Compound	Space group	System	Theory	Remark	ΔE_sub [eV]
In7NP6	Cm	Sn substituting for P (site 3 of 3), 1 in 12	r²SCAN	-	1.9
HfZrTi2N4	P4/mmm	Mo substituting for Ti, 1 in 8	SCAN+rVV10	doubtful: it includes the strain energy of another functional's geometry	3.2
monoclinic arsenic selenide	P2_1/c, No. 14	Hg substituting for As (Hg_As) (site 1 of 2), 1 in 16	optB86b-vdW	doubtful: it includes the strain energy of another functional's geometry	1.0
Sr3Au2Rh2Ge4	C2/m, No. 12	Co substituting for Rh (Co_Rh), 1 in 6	r²SCAN	-	1.3
TaSi2C3	Cm	Hf substituting for Ta (site 2 of 2), 1 in 6	HSE06	doubtful: it includes the strain energy of another functional's geometry	-0.8
In8N3As5	I-4m2, No. 119	Ge substituting for As (Ge_As) (site 1 of 2), 1 in 10	HSE06	-	1.4
Rh2Al5	P6_3/mmc, No. 194	Cd substituting for Al (Cd_Al) (next to 6 Al and 6 Rh), 1 in 20	mBEEF	-	2.0
Hf5Si3	P6_3/mcm, No. 193	Sn substituting for Si (Sn_Si), 1 in 18	PET-OMat-S (machine-learned potential)	-	1.3
GaAl5N3P3	P3m1, No. 156	Sn substituting for P (Sn_P) (next to 4 Al), 1 in 12	r²SCAN+D3(BJ)	doubtful	3.6
PdAg3	P6_3/mmc, No. 194	Li substituting for Ag (Li_Ag), 1 in 18	AM05	doubtful: it includes the strain energy of another functional's geometry	-0.6
15R-SiC	R3m	Bi substituting for Si (site 3 of 5), 1 in 20	r²SCAN	-	6.9
RbKAuP	Ama2, No. 40	As substituting for P (As_P), 1 in 8	GGA-PBEsol	-	0.0
La2Ni2GeAs	P-6m2	Sr substituting for La, 1 in 8	GGA-PBEsol	-	0.9
Heusler TiCo2Al	Fm-3m	Ir substituting for Co, 1 in 16	r²SCAN	doubtful: it includes the strain energy of another functional's geometry	-1.1
ZrPtGa	P-62c	Y substituting for Zr, 1 in 12	HSE06	-	0.0
Sc2Pt4AlSi3	P-4m2, No. 115	In substituting for Si (In_Si) (8-fold site), 1 in 12	r²SCAN+SOC	-	1.0
Ag6SiSO8	I4_1/amd, No. 141	Na substituting for Ag (Na_Ag) (5-fold site), 1 in 12	GGA-PBEsol	-	-2.6
B20 CoSi	P213	Rh substituting for Si, 1 in 16	PET-MAD-S 1.6 (machine-learned potential)	-	1.8
hexagonal WSi2	P6222	Cu substituting for W, 1 in 9	SevenNet-0 (machine-learned potential)	-	1.4
CoNiCuSi	F-43m	Ir substituting for Co, 1 in 8	GGA-PBEsol	-	0.1
K₃WO₃F₃	R3, rhombohedral	Rb-for-K substitution (site 2 of 3), sublattice concentration 1/12	r²SCAN	-	0.2
tetradymite-type Bi2Se2Te	-	Li substituting for Bi (Li_Bi), 1 in 14	HSE06+D3(BJ)	-	0.1
LiCaSb	Pnma, No. 62	Cd substituting for Li (Cd_Li), 1 in 8	vdW-DF	doubtful: it includes the strain energy of another functional's geometry	1.6
Nb3Rh	Pm-3n, No. 223	Sb substituting for Rh (Sb_Rh), 1 in 8	GGA-PBEsol	-	0.3
Hf3ZrC3N	Cm, No. 8	P substituting for N (P_N) (next to 3 Hf and 3 Zr), 1 in 6	SevenNet-0 (machine-learned potential)	-	2.3
LuSBr	Pmmn	Se substituting for S, 1 in 8	PET-OMat-S+D3(BJ) (machine-learned potential)	-	0.7
LaIr3Pt2	P6/mmm, No. 191	Au substituting for Pt (Au_Pt), 1 in 12	GGA-PBEsol	-	0.5
YAsTe	Pnma	Bi substituting for Te, 1 in 8	PET-OMAD-S+D3(BJ) (machine-learned potential)	-	1.7
BiInSb6Te12	P1	Sn substituting for Sb (site 4 of 6), 1 in 12	rVV10	-	-0.2
zinc metagermanate	Pnma, No. 62	Ti substituting for Ge (Ti_Ge), 1 in 8	r²SCAN	-	-4.7
chalcopyrite magnesium silicon arsenide	-	Rh substituting for Mg (Rh_Mg), 1 in 16	MACE-MPA-0 (machine-learned potential)	-	1.3
InGaO3 II	-	Rh substituting for In (Rh_In), 1 in 6	r²SCAN	-	2.4